{"compound": "Cd9O2S7", "space_group": "P-4m2, no. 115", "system": "carriers: electrons", "method": "HSE06", "remark": "or more", "effective mass m* of electrons along the axis of largest mass from the HSE06 hybrid functional [m0]": 50}